Calculated properties

Formula  Symmetry  Case  Method  Remark  Result  experimental value
LuNbO4 (lutetium orthoniobate)  P21, No. 4  -  RPBE  doubtful: it includes the strain energy of another functional's geometry  ΔEf -2.85 eV/atom  -
Ta3Co3Ge2Si  P21/m  -  DFT (PBE)  -  ΔEf -0.49 eV/atom  -
scandium yttrium aluminum oxide ScYAl2O6  Imm2, No. 44  -  r2SCAN meta-GGA  -  atomic volume 9.8 Å³/atom  -
wurtzite indium monoantimonide  -  (0001) in-plane biaxial strain of +2%, no out-of-plane cell relaxation  r2SCAN meta-GGA  -  lowest optical phonon frequency at Γ (imaginary shown as negative) 32.94 cm^-1  -
ordered Cd0.5Mg0.5Cl2  -  freestanding sheet  rSCAN  -  electron affinity 3.65 eV  -
yttrium scandium aluminum nitride YSc2AlN4  R3m, No. 160  -  DFT (PBE)  doubtful: the gap is so narrow that the bands may be inverted  electron effective mass m* 0.27 mₑ  -
Na4NiV2O6  C2/m  -  r2SCAN meta-GGA  -  total magnetic moment per atom 0.00 μ_B/atom  -
TaNbN2  P-6  -  DFT-LDA  -  D(E) averaged from about 0.4 eV below to about 0.4 eV above EF 0.095 states/eV per atom  -
WGe2  I4/mmm  -  SevenNet-l3i5 (machine-learned potential)  -  atomic volume 15.4 Å³/atom  -
A-type lanthanum sesquioxide  -  uniaxial [11-20] strain of +3%  HSE06@PBE  -  theoretical electronic band gap 5.57 eV  unstrained La2O3 (P-3m1): band gap = 6.0 eV
SnPtSe2S2  -  sheet, +3% biaxial strain in its plane  DFT (PBEsol)  -  strain energy 20.11 meV/atom; mean in-plane 2D stress (positive = tensile) 2.634 N/m  -
cubic CsPbBr3  Pm-3m  -  r2SCAN meta-GGA  -  ΔEf -1.59 eV/atom  -